Calculated properties

crystal	symmetry	system	method	remark	result
In-doped wurtzite GaN with In on 8.33% of cation sites	-	(0001) thin film under +3% biaxial strain, one quasirandom Ga44In4N48 supercell, monodomain state	r2SCAN+rVV10	-	clamped-ion piezoelectric constant e33 -0.75 C/m²; internal-strain part of the piezoelectric constant e33 1.97 C/m²; clamped-ion elastic constant C33 404 GPa
dissociation of gaseous CHF2OCH3⁺ into CH3OCF2 and H⁺	-	parent molecule: difluoromethyl methyl ether	ωB97M-V//ωB97X-D3(BJ)	not checked against measurements	dissociation energy at 0 K 6.90 eV
the reaction Mo(C6H6)2(g) + Si2H6(g) → MoSi2(s) + 2 C6H6(g) + 3 H2(g)	-	-	rev-vdW-DF2	this method missed its lab check, putting depositions too far uphill	electronic reaction energy -3.42 eV; reaction free energy with each gas at 1 bar (200 °C) -5.14 eV; reaction free energy with each gas at 1 bar (300 °C) -5.47 eV; reaction free energy with each gas at 1 bar (400 °C) -5.81 eV
β-Si3N4(0001) with 6.0 NH2 and 6.0 NH per nm²	-	band of the rock of NH2 bonded to two Si (one mode per cell) at the reacting site after the step N-H* + MoF6 → N-MoF5* + HF, 1.5 nm² cell	rev-vdW-DF2	such values missed their lab check in r2SCAN+rVV10; the product may have lower forms; less sure, as it couples to atoms that were held	harmonic wavenumber 767 cm-1
In2O3 (Ia-3) with Sc on 3.12% of the In sites (9.5×10²⁰ cm⁻³)	-	periodic array of neutral dopants, site beside 6 O, at the undoped r2SCAN lattice, site symmetry 2, no spin-orbit coupling	TASK on r2SCAN geometries	not checked against measurements; another form is close in energy, and other methods may prefer it	dopant scattering potential for electrons (rms matrix element times cell volume, between states 0.62 Å⁻¹ apart and 1.21 eV from the band edge) 60 eV Å³
hydroxyl-covered monoclinic HfO2(-111) with OH densities of 2.3 nm⁻² (terminal) and 2.3 nm⁻² (bridging)	-	surface Hf atom (bonded to 6 O, and to N of the adsorbate; 1.5 Å below the adsorbate-free surface's top heavy atom) beside intact adsorbed SiMe3(NMe2), surface concentration Γ = 0.76 nm⁻²	r2SCAN ΔSCF on r2SCAN+rVV10 geometries	its lab check passed, but had no case like this; its calibration, in a metal, may not carry over; less sure for a transition metal in a compound	core-level Hf 4f7/2 binding energy (from the vacuum level of the adsorbate-free surface, calibrated to one measured line) 21.54 eV
ScOsGe	P-62m	r2SCAN structure	PBEsol + Boltzmann transport with a constant mean free path	the same calculation in r2SCAN missed its lab check; may not be converged; so anisotropic that a polycrystal's value can lie far from the mean; numerically unsure, as it hardly conducts in one direction	apparent carrier density from the size of the mean Hall coefficient at 295 K 1.63 ×10²² cm⁻³
Al(CH3)3Cl* + RuCl(CO)3* → Ru(CH3)Cl(CO)3* + Al(CH3)2Cl* on RuAl(100) (Al termination)	-	-	rev-vdW-DF2	this method puts whole depositions too far uphill; an adsorbate has partly split	reaction energy (each species adsorbed separately) 0.74 eV
step with initial state cyclo[C(C(C)(CH2))CHCHCCHCH]* and final state cyclo[C(C(C)(CH))CHCHCCHCH]* + H* on Ru (10-11)	-	-	harmonic transition-state theory on RPBE//rev-vdW-DF2	-	log10 of the forward rate constant in s⁻¹ (200 °C) 5.4; log10 of the forward rate constant in s⁻¹ (300 °C) 6.8; log10 of the forward rate constant in s⁻¹ (400 °C) 7.8; log10 of the backward rate constant in s⁻¹ (300 °C, per site at unit coverages) 5.9
4H-carborundum	P63mc	defect pair of an oxygen interstitial and a hydrogen interstitial, lowest-energy structure taken separately for each charge	HSE06	it may have changed its form; not checked against measurements	change in formation energy at -2% biaxial strain in the (001) plane (charge -1, Fermi level at the valence band top) 671 meV
the gas-phase dissociation Zn(SiCl3)Cl⁺ → ZnCl + SiCl3⁺	-	-	ωB97M-V//ωB97X-D3(BJ)	not checked against measurements	dissociation energy at 0 K 0.92 eV
buckhornite (AuBiPb2Te2S3)	-	at the r2SCAN equilibrium geometry, lattice constants ordered a < c < b	PBEsol	without dispersion, so weakly bound layers or chains may lie too far apart	ballistic conductance per area (across the (001) plane) 0.00583 ×10¹⁵ S/m²; ballistic conductance per area (across the (100) plane) 0.115 ×10¹⁵ S/m²; ballistic conductance per area (across the (010) plane) 0.0963 ×10¹⁵ S/m²; ballistic conductance per area (across the (110) plane) 0.118 ×10¹⁵ S/m²; ballistic conductance per area (across the (101) plane) 0.106 ×10¹⁵ S/m²; ballistic conductance per area (across the (011) plane) 0.0590 ×10¹⁵ S/m²